DFT results

[PET-OMAD-S+D3(BJ) (machine-learned potential)] In2PBr [R3m]: elastic constant C44 = 5.97 GPa, Poisson's ratio (Hill average) = 0.322
[DFT-PBE] YInScN3 [P-3m1], ε_biax = +0.75% in the (0001) plane: calculated band gap = 0.63 eV
[DFT (LDA)] Zn2CdTe3 [P3m1], -2% uniaxial strain parallel to [1-100]: volume = 29.3 Å³/atom
[MACE-MPA-0 (machine-learned potential)] GaAl5Ag6O12 [P-31m]: elastic constant C44 = 30.89 GPa
[DFT-PBE] NiCo2Pt [P3m1], ε = -2.4% along [1-100], all other strain components zero: density of states within about 0.2 eV of the Fermi level = 0.837 states/eV per atom, mean Fermi velocity = 3.702 10⁵ m/s, spin polarisation near the Fermi level = -59.05 %, largest spin moment on one atom = 1.791 μB
[DFT-PBEsol] MoIrO5 [Amm2], ε_biax = -0.8% in the (001) plane (remark: doubtful): energy relative to the unstrained cell = 3.342 meV/atom
[PET-OMAD-S (machine-learned potential)] Al2PN [P-4m2]: volume = 14.8 Å³/atom
[DFT-r2SCAN] Cr2Pb2K2O7 [P-3]: net moment = 0.00 μB/atom